We ran PET-MAD-S 1.6 (machine-learned potential) on Al2B2P3As (P3m1) and found that its lowest zone-center optical phonon frequency (negative if imaginary) is 74.45 1/cm.
When Ti3ZrBi2P2 (P-6m2) (under 5 GPa pressure) is calculated with DFT-PBEsol, the volume is 18.3 A^3/atom.
When C6H9TlF3NO (P21/c) is calculated with r²SCAN+D4 (remark: doubtful: it includes the strain energy of another functional's geometry), the ΔHf is -0.60 eV per atom.
When TaPCl (Cm) ((001) in-plane biaxial strain of -2%) is calculated with rev-vdW-DF2, the volume is 18.8 A^3/atom.